At the WC level, LiAgTaNbO6 (space group C2, no. 5) (remark: doubtful: it includes the strain energy of another functional's geometry) shows a formation energy per atom of -2.3 eV/atom. According to WC, SnSi3 (space group P-4m2) (+3.6% shear strain between [001] and [100]) (remark: doubtful: the gap is so narrow that the bands may be crossed or inverted) has a theoretical lowest direct bandgap of 0.518 eV. At the GGA-PBEsol level, NiAl2 (space group P-3m1, no. 164) (-1.6% uniaxial strain parallel to [0001]) (remark: doubtful) shows a mean magnitude of the group velocity on the Fermi surface of 5.936 10⁵ m/s. According to GGA-PBE, SnGe2N4 (space group Imma) (+1.5% biaxial strain in the (001) plane) has a longest center-to-vertex distance in the Sn coordination polyhedron of 2.168 Å and an ε_⊥ (normal to the (001) plane) of -1.216 %. At the r²SCAN level, KMgNiO6I (space group P312, no. 149) (+1.2% (0001) biaxial strain) shows a lattice parameter a of 5.246 Å, a cell length c of 6.443 Å, a density ρ of 3.730 g cm⁻³, a mean NN distance of 2.034 Å, a distance from oxygen to the closest atom in its first coordination shell of 1.899 Å and a longest center-to-vertex distance in the O coordination polyhedron of 2.094 Å. According to PBE+D3, GaInAl2N4 (space group P4/mmm, no. 123) (4 GPa) has a theoretical band-gap energy of 1.2 eV. According to r²SCAN, Ti2CuAl (space group P4/mmm, no. 123) (+0.5% (001) biaxial strain) has an electronic density of states near the Fermi level (within about 0.2 eV) of 0.931 states/eV per atom. According to r²SCAN, CsFe2SiAs (space group I4mm, no. 107) (+1.5% (001) biaxial strain) has a magnetic moment per atom of 0.6 μB/atom. In the lab, unstrained ZnTe (F-43m) shows a density of 5.6 g/cm³. At the GGA-PBEsol level, ZnTe (space group F-43m, no. 216) (+1.5% (110) biaxial strain) shows a density ρ of 5.631 g cm⁻³, a mean NN distance of 2.637 Å, a distance from zinc to the closest atom in its first coordination shell of 2.637 Å, a longest center-to-vertex distance in the Zn coordination polyhedron of 2.652 Å and an ε_⊥ (normal to the (110) plane) of -1.015 %. At the GGA-PBEsol level, La2V2O9 (space group C2/m, no. 12) (10 GPa) shows a longest center-to-vertex distance in the La coordination polyhedron of 2.603 Å and a volume change of -6.670 %. At the GGA-PBEsol level, VTe (space group Cmcm) shows a density ρ of 7.164 g cm⁻³, a mean NN distance of 2.757 Å, a lattice parameter a of 4.194 Å, a lattice parameter b of 7.196 Å, a cell length c of 5.485 Å and a ⟨d_NN⟩ (Te site, 6-fold coordination) of 2.773 Å. At the GGA-PBE level, Hg2SeTe (space group P3m1, no. 156) (remark: doubtful) shows an elastic constant C44 of 10.61 GPa, a Poisson's ratio ν_H in the Hill approximation of 0.358, a polycrystalline longitudinal elastic wave velocity v_l of 2.659 km/s, a polycrystalline shear wave velocity of 1.250 km/s and an elastic-constant Debye temperature T_D of 129.5 K.